Relaxed structures from a DFT study of Fe on Ga's site next to interstitial Be in GaN (P63mc)

They can include metastable forms, forms that only their symmetry keeps from distorting, and reference structures, such as a clean host or a free molecule. Many lattices were held, and may come from another functional. Learned potentials proposed many of the starting structures, and made any amorphous part.

A supercell with the defect (1 Be, 1 Fe, 35 Ga and 36 N atoms, charge +2, net moment 5 μB), relaxed in r2SCAN:
73
Lattice="-7.9599 2.7574 5.1846 7.9599 -2.7574 5.1846 4.7759 8.2721 5.1846" pbc="T T T"
N 0.011 1.767 1.943
Ga -1.603 0.899 2.605
Ga 1.613 0.868 2.594
N 6.372 -1.836 4.548
N -1.587 0.919 4.549
N 1.596 0.906 4.541
N 4.757 0.911 4.538
N -3.172 3.683 4.521
N 3.16 3.682 4.53
N -0.002 3.655 4.598
Ga 6.342 1.825 5.088
Ga 4.776 -0.931 5.174
Ga -3.17 1.841 5.176
Ga 0.009 1.799 5.218
Ga 3.17 1.838 5.176
Ga -1.599 4.59 5.209
Ga 1.591 4.591 5.212
Ga 4.76 4.603 5.165
Ga 3.213 7.371 5.22
Be 7.98 2.762 6.894
N 4.797 -0.902 7.13
N -3.189 1.817 7.131
N 3.208 1.848 7.131
N 6.555 1.939 7.103
N 7.967 4.427 7.12
N -4.801 4.61 7.128
N -1.61 4.592 7.149
N 1.575 4.601 7.149
N 4.722 4.618 7.123
N 6.384 7.302 7.134
N 0.021 1.836 7.152
N -0.015 7.363 7.154
N 3.179 7.352 7.153
Fe 4.83 0.951 7.749
Ga 1.615 0.915 7.781
Ga -1.569 0.95 7.786
Ga -3.208 3.671 7.764
Ga -0.009 3.673 7.762
Ga 3.153 3.677 7.775
Ga -4.802 6.438 7.774
Ga -1.618 6.44 7.76
Ga 1.583 6.44 7.766
Ga 7.972 6.404 7.767
Ga 4.761 6.451 7.789
Ga 0.014 9.212 7.77
Ga 7.966 0.725 7.896
Ga 6.209 3.766 7.895
Ga 9.725 3.773 7.905
N 1.6 0.915 9.728
N -0.003 3.67 9.719
N 3.192 3.671 9.731
N -1.607 6.44 9.717
N 1.593 6.437 9.724
N 4.776 6.433 9.734
N 7.966 6.41 9.709
N -3.18 9.198 9.733
N 0.009 9.208 9.726
N 6.351 3.685 9.786
N 9.568 3.685 9.789
Ga 1.609 4.581 10.279
Ga -0.006 7.382 10.275
Ga 0.008 1.829 10.356
Ga 3.184 1.829 10.359
Ga 4.751 4.616 10.404
Ga 7.96 4.602 10.399
Ga 6.376 7.342 10.363
Ga 3.187 7.356 10.362
Ga -1.589 10.111 10.367
N 4.731 4.612 12.339
N 1.455 4.681 12.307
N 3.24 7.388 12.315
N 6.392 7.358 12.311
Ga 4.818 6.452 12.972

A supercell with the defect (1 Be, 1 Fe, 35 Ga and 36 N atoms, charge +2, net moment 5 μB), relaxed in HSE06:
73
Lattice="-7.9599 2.7574 5.1846 7.9599 -2.7574 5.1846 4.7759 8.2721 5.1846" pbc="T T T"
N 0.009 1.772 1.946
Ga -1.602 0.897 2.605
Ga 1.611 0.871 2.594
N 6.371 -1.837 4.548
N 1.595 0.908 4.542
N 4.759 0.912 4.541
N -3.172 3.684 4.527
N 3.162 3.684 4.531
N -1.589 0.918 4.55
N -0.001 3.654 4.597
Ga 6.345 1.827 5.083
Ga 4.776 -0.932 5.173
Ga -3.173 1.84 5.176
Ga 0.006 1.799 5.217
Ga 3.17 1.84 5.174
Ga -1.598 4.59 5.209
Ga 1.592 4.591 5.21
Ga 4.762 4.605 5.167
Ga 3.212 7.37 5.22
Be 7.981 2.762 6.889
N 4.796 -0.907 7.13
N -3.19 1.816 7.132
N 3.204 1.851 7.131
N 6.555 1.939 7.105
N 7.968 4.426 7.12
N -4.799 4.61 7.13
N -1.608 4.591 7.149
N 1.577 4.6 7.149
N 4.728 4.617 7.127
N 6.383 7.305 7.135
N 0.018 1.835 7.151
N -0.013 7.361 7.153
N 3.181 7.351 7.153
Fe 4.823 0.947 7.748
Ga -1.57 0.948 7.786
Ga 1.612 0.916 7.78
Ga -3.206 3.67 7.764
Ga -0.008 3.671 7.76
Ga 3.155 3.679 7.775
Ga -4.793 6.435 7.776
Ga -1.614 6.439 7.759
Ga 1.585 6.438 7.763
Ga 7.97 6.411 7.769
Ga 4.762 6.451 7.79
Ga 0.012 9.209 7.769
Ga 7.969 0.729 7.896
Ga 6.215 3.767 7.895
Ga 9.723 3.77 7.905
N 1.598 0.917 9.73
N -0.003 3.67 9.718
N 3.191 3.674 9.733
N -1.605 6.44 9.717
N 1.592 6.436 9.723
N 4.775 6.434 9.736
N 7.965 6.41 9.71
N -3.18 9.198 9.734
N 0.007 9.206 9.728
N 6.351 3.685 9.784
N 9.568 3.685 9.788
Ga 1.607 4.582 10.275
Ga -0.005 7.38 10.271
Ga 0.006 1.829 10.356
Ga 3.182 1.831 10.359
Ga 4.752 4.617 10.403
Ga 7.96 4.602 10.398
Ga 6.374 7.344 10.364
Ga 3.187 7.356 10.363
Ga -1.59 10.112 10.366
N 4.735 4.612 12.338
N 1.454 4.681 12.308
N 3.236 7.385 12.319
N 6.39 7.358 12.314
Ga 4.816 6.452 12.971

A supercell with the defect (1 Be, 1 Fe, 35 Ga and 36 N atoms, charge +2, net moment 5 μB), relaxed in PBEsol:
73
Lattice="-7.9599 2.7574 5.1846 7.9599 -2.7574 5.1846 4.7759 8.2721 5.1846" pbc="T T T"
N 0.011 1.768 1.943
Ga -1.603 0.902 2.606
Ga 1.613 0.87 2.595
N 6.371 -1.835 4.549
N -1.587 0.919 4.55
N 1.596 0.907 4.543
N 4.757 0.911 4.535
N -3.173 3.682 4.517
N 3.162 3.681 4.532
N -0.002 3.655 4.599
Ga 6.34 1.824 5.089
Ga 4.776 -0.928 5.177
Ga -3.171 1.84 5.176
Ga 0.008 1.799 5.219
Ga 3.172 1.836 5.178
Ga -1.599 4.59 5.207
Ga 1.592 4.59 5.211
Ga 4.76 4.603 5.167
Ga 3.212 7.372 5.221
Be 7.981 2.762 6.873
N 4.796 -0.893 7.132
N -3.188 1.817 7.13
N 3.215 1.843 7.134
N 6.548 1.934 7.103
N 7.966 4.434 7.12
N -4.8 4.609 7.127
N -1.608 4.592 7.147
N 1.576 4.6 7.148
N 4.723 4.618 7.124
N 6.383 7.304 7.135
N 0.022 1.835 7.152
N -0.014 7.363 7.152
N 3.179 7.353 7.153
Ga -1.57 0.95 7.787
Ga 1.618 0.913 7.781
Fe 4.832 0.952 7.755
Ga -3.207 3.671 7.762
Ga -0.008 3.672 7.761
Ga 3.155 3.675 7.775
Ga -4.8 6.436 7.776
Ga -1.617 6.441 7.76
Ga 1.584 6.44 7.765
Ga 7.971 6.407 7.769
Ga 4.762 6.451 7.79
Ga 0.014 9.214 7.77
Ga 7.96 0.727 7.897
Ga 6.208 3.76 7.895
Ga 9.722 3.772 7.905
N 1.599 0.915 9.728
N -0.004 3.67 9.719
N 3.192 3.671 9.731
N -1.607 6.439 9.716
N 1.593 6.437 9.723
N 4.775 6.433 9.735
N 7.967 6.412 9.711
N -3.18 9.198 9.734
N 0.009 9.208 9.725
N 6.35 3.685 9.786
N 9.568 3.685 9.79
Ga 1.608 4.58 10.278
Ga -0.006 7.381 10.274
Ga 0.008 1.829 10.357
Ga 3.183 1.829 10.358
Ga 4.751 4.616 10.404
Ga 7.959 4.602 10.398
Ga 6.375 7.342 10.363
Ga 3.187 7.356 10.363
Ga -1.589 10.111 10.368
N 4.732 4.612 12.339
N 1.46 4.676 12.308
N 3.239 7.388 12.316
N 6.391 7.357 12.312
Ga 4.817 6.452 12.973

A supercell with the defect (1 Be, 1 Fe, 35 Ga and 36 N atoms, charge +2, net moment 5 μB), relaxed in RPBE:
73
Lattice="-7.9599 2.7574 5.1846 7.9599 -2.7574 5.1846 4.7759 8.2721 5.1846" pbc="T T T"
N 0.012 1.765 1.941
Ga -1.604 0.902 2.606
Ga 1.614 0.866 2.594
N 6.37 -1.835 4.549
N -1.587 0.919 4.549
N 1.596 0.906 4.542
N 4.755 0.91 4.536
N -3.172 3.683 4.517
N 3.16 3.681 4.53
N -0.002 3.655 4.601
Ga 6.339 1.824 5.089
Ga 4.775 -0.929 5.175
Ga -3.17 1.841 5.175
Ga 0.009 1.798 5.22
Ga 3.171 1.838 5.177
Ga -1.6 4.589 5.208
Ga 1.591 4.59 5.212
Ga 4.758 4.603 5.164
Ga 3.213 7.372 5.222
Be 7.982 2.763 6.874
N 4.797 -0.894 7.131
N -3.189 1.816 7.13
N 3.215 1.845 7.132
N 6.552 1.936 7.102
N 7.967 4.432 7.121
N -4.802 4.61 7.126
N -1.61 4.592 7.149
N 4.721 4.619 7.121
N 6.384 7.3 7.134
N 0.024 1.835 7.153
N 1.574 4.601 7.15
N -0.016 7.364 7.155
N 3.178 7.353 7.155
Ga 1.62 0.913 7.781
Ga -1.569 0.951 7.787
Fe 4.839 0.956 7.75
Ga -3.21 3.671 7.762
Ga -0.01 3.673 7.762
Ga 3.154 3.675 7.776
Ga -4.805 6.438 7.773
Ga -1.619 6.441 7.76
Ga 1.582 6.44 7.766
Ga 7.973 6.4 7.765
Ga 4.762 6.451 7.79
Ga 0.016 9.214 7.77
Ga 7.962 0.724 7.898
Ga 6.206 3.763 7.897
Ga 9.726 3.773 7.908
N 1.6 0.915 9.728
N -0.004 3.67 9.72
N 3.194 3.67 9.732
N -1.608 6.44 9.718
N 1.593 6.437 9.725
N 4.776 6.433 9.735
N 7.967 6.41 9.708
N -3.181 9.198 9.734
N 0.009 9.209 9.726
N 6.351 3.685 9.789
N 9.567 3.685 9.793
Ga 1.608 4.58 10.279
Ga -0.007 7.382 10.275
Ga 0.008 1.829 10.355
Ga 3.184 1.828 10.357
Ga 4.751 4.617 10.406
Ga 7.959 4.602 10.399
Ga 6.376 7.341 10.361
Ga 3.187 7.356 10.362
Ga -1.59 10.111 10.367
N 4.729 4.613 12.341
N 1.459 4.677 12.309
N 3.241 7.39 12.314
N 6.393 7.357 12.31
Ga 4.818 6.453 12.972
